At the MACE-MPA-0+D3(BJ) (machine-learned potential) level, AlLuIn$_2$Se$_2$S$_4$ [P1] shows an isotropic aggregate V$_S$ of 2.261 km s⁻¹ and a θ$_D$ from the mean sound velocity of 270.1 K.

According to EAM (force field), AuAg$_3$Ta$_6$ [Amm2] (remark: doubtful: it relaxed to a cell whose proportions differ from the given one's by over 8%) has an isotropic aggregate V$_S$ of 1.770 km s⁻¹ and a θ$_D$ from the mean sound velocity of 225.2 K.

According to PBEsol, Cs2AuAs [Cmcm] has an isotropic aggregate V$_S$ of 0.975 km s⁻¹ and a θ$_D$ from the mean sound velocity of 99.70 K.

According to PBEsol, ordered Mg$_{0.25}$Cd$_{0.5}$Zn$_{0.25}$Te [Pmm2] has an isotropic aggregate V$_S$ of 1.688 km s⁻¹ and a θ$_D$ from the mean sound velocity of 177.2 K.

According to MACE-MPA-0 (machine-learned potential), ordered BaMgAl$_{0.5}$Ga$_{2.5}$ [C222] has an isotropic aggregate V$_S$ of 2.399 km s⁻¹ and a θ$_D$ from the mean sound velocity of 273.0 K.

At the PBEsol level, CuAl [Pmmn] shows an isotropic aggregate V$_S$ of 2.978 km s⁻¹ and a θ$_D$ from the mean sound velocity of 419.9 K.

According to PBEsol, Ra4Sr2Se3S3 [C2] has an isotropic aggregate V$_S$ of 2.018 km s⁻¹ and a θ$_D$ from the mean sound velocity of 206.7 K.

At the MACE-MPA-0 (machine-learned potential) level, Al$_3$CoSc$_3$SiGe [P$\bar{6}$] shows an isotropic aggregate V$_S$ of 4.119 km s⁻¹ and a θ$_D$ from the mean sound velocity of 532.7 K.

According to r2SCAN, SrCdCu4O6 [Pmm2] has an isotropic aggregate V$_S$ of 2.380 km s⁻¹ and a θ$_D$ from the mean sound velocity of 341.8 K.

At the r2SCAN level, NiP$_2$ [Pnnm] shows an isotropic aggregate V$_S$ of 4.506 km s⁻¹ and a θ$_D$ from the mean sound velocity of 621.6 K.

At the PBEsol level, CrSrGe [P4/nmm] (remark: not the ground state) shows an isotropic aggregate V$_S$ of 2.405 km s⁻¹ and a θ$_D$ from the mean sound velocity of 279.7 K.

At the PBEsol level, GdSrO$_4$ [Cm] shows an isotropic aggregate V$_S$ of 2.238 km s⁻¹ and a θ$_D$ from the mean sound velocity of 305.0 K.

At the MACE-MPA-0 (machine-learned potential) level, ordered Ba$_{0.25}$Ca$_{0.75}$Si$_2$ [R32] shows an isotropic aggregate V$_S$ of 2.546 km s⁻¹ and a θ$_D$ from the mean sound velocity of 302.2 K.

At the PET-OMat-S (machine-learned potential) level, CsZnSbBr4Cl2 [C2] shows an isotropic aggregate V$_S$ of 1.083 km s⁻¹ and a θ$_D$ from the mean sound velocity of 107.6 K.

At the PET-OMat-S (machine-learned potential) level, BaSr2In3Sn3H3 [R3] shows an isotropic aggregate V$_S$ of 2.002 km s⁻¹ and a θ$_D$ from the mean sound velocity of 223.6 K.

According to PBEsol, CdHgZnS3 [Pmm2] has an isotropic aggregate V$_S$ of 1.925 km s⁻¹ and a θ$_D$ from the mean sound velocity of 227.1 K.